First-principles data

Pt3Co2 (I4/mmm) by DFT-HSE06 => net magnetization 1.06 μB per atom